DFT results

- V-Pd-Al compound V₂Pd₈Al (space group C2/m, No. 12): r2SCAN elastic constant (C11) 273 GPa, elastic constant (C12) 149 GPa, elastic constant (C13) 109 GPa, elastic constant (C22) 216 GPa, elastic constant (C23) 154 GPa, elastic constant (C33) 259 GPa
- Pt-Ag compound Pt₂Ag₃ (space group R-3m, No. 166): r2SCAN elastic constant (C11) 282 GPa, elastic constant (C12) 123 GPa, elastic constant (C13) 108 GPa, elastic constant (C33) 246 GPa, elastic constant (C44) 31.9 GPa, elastic constant (C14) -14.6 GPa
- lanthanum gold germanide La₃Au₂Ge₂ (space group C2/m, No. 12): r2SCAN elastic constant (C44) 32.0 GPa, elastic constant (C55) 26.6 GPa, elastic constant (C66) 30.8 GPa, elastic constant (C15) 2.5 GPa, elastic constant (C25) 8.0 GPa, elastic constant (C35) 19.7 GPa
- SrSb2F10 (space group Cc): r²SCAN+rVV10 elastic constant (C11) 51.5 GPa, elastic constant (C12) 11.5 GPa, elastic constant (C13) 19.4 GPa, elastic constant (C22) 33.6 GPa, elastic constant (C23) 8.6 GPa, elastic constant (C33) 39.5 GPa
- Ba₂Zn₂(PO₄)₂(TeO₃) (space group P2₁/c, No. 14): r2SCAN elastic constant (C46) -4.2 GPa
- SrTi3(BO3)4 (space group C2): r²SCAN+U elastic constant (C11) 206 GPa, elastic constant (C12) 167 GPa, elastic constant (C13) 118 GPa, elastic constant (C22) 319 GPa, elastic constant (C23) 91.3 GPa, elastic constant (C33) 252 GPa
- Ag2MgGaF7 (space group Imma): r2SCAN elastic constant (C11) 143 GPa, elastic constant (C12) 69.3 GPa, elastic constant (C13) 57.1 GPa, elastic constant (C22) 125 GPa, elastic constant (C23) 63.2 GPa, elastic constant (C33) 107 GPa
- W-Co-Pt compound WCoPt₆ (space group C2/m, No. 12): r2SCAN elastic constant (C46) -15.7 GPa